First-principles data

orthorhombic Cu2GeSe3 (Imm2); DFT-r2SCAN; electrons per atom (filled shells, Cu 3d): 9.7; band centre from the Fermi level (filled shells, Cu 3d): -2.31 eV; electrons per atom (filled shells, Ge 4s): 1.4; band centre from the Fermi level (filled shells, Ge 4s): -9.93 eV; electrons per atom (filled shells, Ge 4p): 2.2; electrons per atom (filled shells, Se 4p): 4.6
Pd2MgCa2 (C2/c, no. 15); DFT-r2SCAN; electrons per atom (filled shells, Pd 4d): 9.7; band centre from the Fermi level (filled shells, Pd 4d): -3.02 eV
Ni2MgCa3 (C2/m, no. 12); r2SCAN+rVV10; electrons per atom (filled shells, Ni 3d): 9.1; band centre from the Fermi level (filled shells, Ni 3d): -1.68 eV
Fe3Nb2Ge (R-3m, no. 166); DFT-r2SCAN; electrons per atom (filled shells, Nb 4d): 4.4; band centre from the Fermi level (filled shells, Nb 4d): -2.19 eV; electrons per atom (filled shells, Fe 3d): 6.7; band centre from the Fermi level (filled shells, Fe 3d): -2.70 eV; electrons per atom (filled shells, Ge 4s): 1.3; band centre from the Fermi level (filled shells, Ge 4s): -9.93 eV
agricolaite (K4UO11C3); DFT-r2SCAN; electrons per atom (filled shells, C 2p): 1.4; band centre from the valence band top (filled shells, C 2p): -5.32 eV; electrons per atom (filled shells, O 2p): 4.7; band centre from the valence band top (filled shells, O 2p): -2.47 eV
GaPdNi (Cm, no. 8); DFT-r2SCAN; electrons per atom (filled shells, Ni 3d): 8.9; band centre from the Fermi level (filled shells, Ni 3d): -1.58 eV; electrons per atom (filled shells, Pd 4d): 9.3; band centre from the Fermi level (filled shells, Pd 4d): -3.70 eV; electrons per atom (filled shells, Ga 4s): 1.2; band centre from the Fermi level (filled shells, Ga 4s): -7.29 eV
Mn3SnO6 (Pc); r2SCAN+U; electrons per atom (filled shells, Mn 3d): 5.0; band centre from the valence band top (filled shells, Mn 3d): -3.43 eV; electrons per atom (filled shells, Sn 5s): 0.6; band centre from the valence band top (filled shells, Sn 5s): -7.60 eV; electrons per atom (filled shells, Sn 5p): 0.9; band centre from the valence band top (filled shells, Sn 5p): -5.23 eV
Ca2PtGa (R3m); r2SCAN+rVV10; electrons per atom (filled shells, Pt 5d): 9.2; band centre from the Fermi level (filled shells, Pt 5d): -3.42 eV; electrons per atom (filled shells, Ga 4s): 1.5; band centre from the Fermi level (filled shells, Ga 4s): -6.56 eV; electrons per atom (filled shells, Ga 4p): 2.8; band centre from the Fermi level (filled shells, Ga 4p): -2.56 eV
Pu2Ac2O7 (Fd-3m, no. 227); r2SCAN+U; electrons per atom (filled shells, Ac 6d): 1.0; band centre from the valence band top (filled shells, Ac 6d): -3.21 eV; electrons per atom (filled shells, Ac 5f): 0.4; band centre from the valence band top (filled shells, Ac 5f): -2.52 eV; electrons per atom (filled shells, Pu 6d): 1.4; band centre from the valence band top (filled shells, Pu 6d): -3.63 eV
BaSn2O4H2 (P2_1/m, no. 11); r2SCAN+rVV10; electrons per atom (filled shells, Ba 5p): 5.9; band centre from the valence band top (filled shells, Ba 5p): -11.58 eV; electrons per atom (filled shells, Sn 5s): 1.4; band centre from the valence band top (filled shells, Sn 5s): -4.57 eV; electrons per atom (filled shells, Sn 5p): 1.4; band centre from the valence band top (filled shells, Sn 5p): -2.94 eV
In5Cl4F3 (C2/m, no. 12); r2SCAN+rVV10; electrons per atom (filled shells, In 5s): 1.5; band centre from the valence band top (filled shells, In 5s): -2.73 eV; electrons per atom (filled shells, In 5p): 0.6; band centre from the valence band top (filled shells, In 5p): -3.82 eV; electrons per atom (filled shells, Cl 3p): 5.4; band centre from the valence band top (filled shells, Cl 3p): -3.17 eV
CoFeLaP2 (I-4m2, no. 119); DFT-r2SCAN; electrons per atom (filled shells, La 5d): 2.2; electrons per atom (filled shells, La 4f): 0.2; band centre from the Fermi level (filled shells, La 4f): -1.88 eV; electrons per atom (filled shells, Fe 3d): 7.1; band centre from the Fermi level (filled shells, Fe 3d): -2.14 eV; electrons per atom (filled shells, Co 3d): 8.0
Mn2FeSbO6 (P21/c); r2SCAN+U; electrons per atom (filled shells, Sb 5p): 1.1; band centre from the valence band top (filled shells, Sb 5p): -5.66 eV; electrons per atom (filled shells, O 2p): 5.2; band centre from the valence band top (filled shells, O 2p): -3.43 eV
Bi2CaO4 (Cm, no. 8); DFT-r2SCAN; electrons per atom (filled shells, Bi 6s): 1.7; band centre from the valence band top (filled shells, Bi 6s): -8.90 eV; electrons per atom (filled shells, Bi 6p): 1.4; band centre from the valence band top (filled shells, Bi 6p): -4.18 eV; electrons per atom (filled shells, O 2p): 5.1; band centre from the valence band top (filled shells, O 2p): -3.00 eV
ZnCu3Cs2F12 (R-3m, no. 166); DFT-r2SCAN; electrons per atom (filled shells, Cs 5p): 6.0; band centre from the Fermi level (filled shells, Cs 5p): -6.49 eV; electrons per atom (filled shells, Cu 3d): 8.8; band centre from the Fermi level (filled shells, Cu 3d): -3.90 eV; electrons per atom (filled shells, Zn 3d): 9.9; band centre from the Fermi level (filled shells, Zn 3d): -4.14 eV
Ni(HSeO3)2·4H2O (C2/c); r2SCAN+U+rVV10; electrons per atom (filled shells, O 2p): 5.0; band centre from the valence band top (filled shells, O 2p): -3.32 eV